Calculated properties

trigonal Mg1 Se3 Te1 Zn3 (P3m1, trigonal), tellurium-site iodine (I_Te), on 1 of 4 sublattice sites / r2SCAN+D4 (remark: doubtful: it includes the strain energy of another functional's geometry) / substitution energy: 1.29 eV
tetragonal Al1 As1 Ga1 Sb1 (P-4m2, tetragonal) / HLE17 / computed widest gap near the Fermi level: 0.707 eV / computed gap between filled and empty levels: 0.707 eV
(100)-oriented orthorhombic B2 C1 Y1 surface (Pbam, orthorhombic), 13.4-Å-thick slab / HSE12s / density of states within about 0.2 eV of the Fermi level: 0.155 states/eV per atom
orthorhombic As1 Ba1 Pt3 (Cmcm, orthorhombic) / r2SCAN / formation energy: -0.73 eV per atom
cubic Ag1 S2 (Pa-3, cubic) / LDA / density of states within about 0.4 eV of the Fermi level: 0.467 states/eV per atom
(101)-oriented tetragonal Cu4 Sn2 Sr1 surface (I4/mcm, tetragonal), 11.2-Å-thick slab / r2SCAN / computed band gap: 0.00 eV
(11-20)-oriented trigonal Al2 As3 In2 P1 surface (P3m1, trigonal), 4.1-Å-thick slab / PET-OMAD-S (machine-learned potential) / surface energy: 0.53 J/m²
TiNbSi4 (C2/m), (001) surface, 21.5 Å film / LDA / computed band gap: 0.00 eV
monoclinic Al2 As3 Ga3 P2 (Cm, monoclinic), neutral phosphorus vacancy (V_P) (site 2 of 2), 30-atom supercell, elemental reference states / PBEsol / formation energy: 3.42 eV
chalcopyrite CdGeAs2 (I-42d), Se substituting for Ge, 12.5% Se / HSE06 / computed widest gap near the Fermi level: 0.296 eV / computed gap between filled and empty levels: 0.296 eV [expt.: undoped CdGeAs2 (chalcopyrite, I-42d): band gap = 0.53 eV (298 K)]
Y6AuSe5 (C2/m), P substituting for Se (site 3 of 3), 6.67% P / HSE06 / density of states within about 0.4 eV of the Fermi level: 0.302 states/eV per atom
In2Ga6As2Bi3Sb3 (C2) / PBEsol / energy of mixing from InGa3AsSb3 and InGa3AsBi3 in the Pmm2 structure: 3.159 meV/atom
(110)-oriented tetragonal Ni1 Ti2 W1 surface (P4/mmm, tetragonal), 6.6-Å-thick slab / PBEsol / surface energy: 2.55 J/m²
monoclinic Al1 As3 Ga1 In2 P1 (Cm, monoclinic) / r2SCAN / hole mass (harmonic mean over directions): 0.175 m_e / energy of mixing from In3GaPAs3 and Al3GaPAs3 in the P3m1 structure: 5.162 meV/atom
Ta5Ru (Cmmm), (010) surface, 20.5 Å film / r2SCAN / density of states within about 0.2 eV of the Fermi level: 0.846 states/eV per atom
CrPdP, (10-10) film, about 11 Å thick, with W for the outermost Cr / PBEsol / work function: 4.64 eV
(0001)-oriented hexagonal La1 Mg3 surface (P63/mmc, hexagonal), 7.9-Å-thick slab / PET-OMat-S (machine-learned potential) / surface energy: 0.71 J/m²
rhombohedral Cd3 Mg2 S4 Te1 (R3m, rhombohedral), neutral cadmium on the magnesium site (Cd_Mg) (next to 1 S and 3 Te), 40-atom supercell, elemental reference states / HSE06 / formation energy: 1.14 eV
cubic In1 Pd3 (Pm-3m, cubic), indium-site chromium (Cr_In), on 1 of 8 sublattice sites / PET-OMat-S (machine-learned potential) / substitution energy: 1.68 eV
Sc3As2Se (C2/m), Ge substituting for As, 1 in 10 / HSEsol / density of states within about 0.4 eV of the Fermi level: 0.216 states/eV per atom
rhombohedral Hg1 Te6 Zn5 (R3, rhombohedral), tellurium-site antimony (Sb_Te) (site 2 of 4), on 1 of 12 sublattice sites / PBEsol / substitution energy: 1.38 eV
monoclinic Sb2 Sn1 Zr5 (C2/c, monoclinic), neutral zirconium vacancy (V_Zr) (site 1 of 3), cell size N_atoms = 32 / HSE06 / density of states within about 0.4 eV of the Fermi level: 0.533 states/eV per atom
monoclinic Ni1 P1 Se3 (C2/m, monoclinic) / GAM (remark: not the ground state; doubtful: it includes the strain energy of another functional's geometry) / formation energy: 0.01 eV per atom
LiBeN (P21/c), (001) surface, 7.1 Å film / HISS (remark: doubtful: it includes the strain energy of another functional's geometry) / surface energy: 2.75 J/m²
Mo2 Nb1 S1 Se5, neutral sulfur on the selenium site (S_Se) (site 2 of 5) in a sheet, cell size N_atoms = 27 / r2SCAN / work function: 5.61 eV
orthorhombic O1 S2 W1 (Cmme, orthorhombic) / PBEsol / formation energy: -0.78 eV per atom
(110)-oriented tetragonal Al1 Mo4 Nb5 surface (P4/mmm, tetragonal), 9.1-Å-thick slab / HSE03 / computed band gap: 0.00 eV
tetragonal Fe1 Pt1 Sb2 Zr2 (I-42d, tetragonal), iron-site ruthenium (Ru_Fe), on 1 of 4 sublattice sites / HSE06 / computed widest gap near the Fermi level: 1.470 eV / computed gap between filled and empty levels: 1.470 eV
(10-10)-oriented hexagonal Co1 Pt2 surface (P-62m, hexagonal), 6.3-Å-thick slab / PBEsol / net magnetic moment: 0.97 μB per atom
KCdSbCl6 (P312), neutral Sb interstitial, 27-atom cell / PBEsol / net spin moment of the cell: 1 μB / largest spin moment on one atom: 0.234 μB
trigonal Co7 Ir1 Rh6 (P3m1, trigonal) / PBEsol / bulk modulus: 261 GPa
monoclinic Ba1 La1 O6 Sr1 Ta1 (Cm, monoclinic) / WC / volume: 15.5 Å³ per atom